DFT results

formula & case & method & remark & result \\
\hline
bilayer of GaSe-type Ga2SSe (Se-Ga-Ga-S from the bottom) on GaS in AbbA CaaC stacking & sites lettered from the bottom, anions in capitals, strained to a common lattice & optB86b-vdW & not checked against measurements; sensitive to the choice of valence shells & total energy relative to the AbbA BccB-stacked bilayer -3.05 meV per unit cell; vdW gap d$_{vdW}$ (atomic plane to atomic plane) 3.182 Å \\
bilayer of GaSe-type Ga2SSe (S-Ga-Ga-Se from the bottom) on GaSe-type Ga2SSe (Se-Ga-Ga-S from the bottom) in AbbA AbbA stacking & sites lettered from the bottom, anions in capitals & optB86b-vdW & not checked against measurements; sensitive to the choice of valence shells & total energy relative to the AbbA BccB-stacked bilayer 72.75 meV per unit cell; vdW gap d$_{vdW}$ (atomic plane to atomic plane) 3.746 Å \\
parallel-stacked bilayer GaS halfway between the AbbA BccB and AbbA CaaC stackings & at +2% biaxial strain, sites lettered from the bottom, anions in capitals & HSE06-D3(BJ) on r²SCAN+rVV10 geometries & not checked against measurements; sensitive to the layer spacing, which this method didn't relax & total energy relative to the AbbA BccB-stacked bilayer 19.71 meV per unit cell \\
bilayer of GaSe-type Ga2SSe (Se-Ga-Ga-S from the bottom) on GaSe in AbbA AbbA stacking & sites lettered from the bottom, anions in capitals, strained to a common lattice & DFT (LDA) & not checked against measurements & total energy relative to the AbbA BccB-stacked bilayer 54.49 meV per unit cell; vdW gap d$_{vdW}$ (atomic plane to atomic plane) 3.828 Å; Δφ (electrostatic potential in vacuum, above minus below) -222.2 mV \\
bilayer of GaSe-type GaInTe2 (Te-Ga-In-Te from the bottom) on GaSe-type GaInTe2 (Te-In-Ga-Te from the bottom) midway between AbbA BccB and AbbA CaaC stacking & sites lettered from the bottom, anions in capitals & DFT (LDA) & not checked against measurements & total energy relative to the AbbA BccB-stacked bilayer 27.44 meV per unit cell; vdW gap d$_{vdW}$ (atomic plane to atomic plane) 3.371 Å \\